Formula  System  Method  Remark  Initial-state O 1s binding-energy shift (relative to its element's mean in the defect-free film) [eV]  Initial-state O 1s binding-energy shift (relative to the same atom without the defect) [eV]
amorphous In-Zn-O with In:Zn = 5:1  O atom (bonded to 4 In; 3.02 Å from the defect) at an O vacancy holding one H (charge +1; as H on metal; the missing O was bonded to 4 In; nearest metals In at 2.1 Å, In at 2.2 Å, In at 2.2 Å, In at 2.4 Å and In at 3.8 Å)  r2SCAN  not checked against measurements; a learned potential made the glass; includes a lasting rearrangement of the glass; without the cell's charged background, about 0.2 eV higher per unit of positive charge; with the core hole its sign may differ  0.01  -0.01
amorphous Ga-Zn oxide (Ga:Zn = 2:1)  O atom (neighbours Ga at 1.84 Å (which has 4 O), Ga at 1.84 Å (4 O), Ga at 1.87 Å (4 O); 3.92 Å from the defect) at an O vacancy holding one H (charge +1; as H on metal; the missing O was bonded to 2 Ga and 1 Zn; nearest metals Ga at 1.8 Å, Zn at 2.1 Å, Ga at 2.7 Å, Ga at 3.6 Å and Ga at 3.6 Å)  r2SCAN  not checked against measurements; a learned potential made the glass; without the cell's charged background, about 0.2 eV higher per unit of positive charge; with the core hole its sign may differ  0.55  1.32
non-crystalline Ga<sub>2</sub>O<sub>3</sub>  O atom (bonded to 3 Ga; 3.92 Å from the defect) at an O vacancy holding one H (charge +1; as H on metal; the missing O was bonded to 3 Ga; nearest metals Ga at 1.8 Å, Ga at 2.2 Å, Ga at 2.3 Å, Ga at 3.1 Å and Ga at 3.6 Å)  r2SCAN  not checked against measurements; a learned potential made the glass; without the cell's charged background, about 0.2 eV higher per unit of positive charge; with the core hole its sign may differ  0.07  -0.01
amorphous In-Ga oxide (In:Ga = 1:2)  O atom (bonded to 1 In and 2 Ga; 2.92 Å from the defect) at an O vacancy (charge +2; the missing O was bonded to 2 In and 1 Ga; nearest metals Ga at 2.2 Å, In at 2.5 Å, Ga at 2.5 Å, In at 2.9 Å and In at 3.5 Å)  r2SCAN  not checked against measurements; a learned potential made the glass; without the cell's charged background, about 0.2 eV higher per unit of positive charge; with the core hole its sign may differ  -0.31  0.26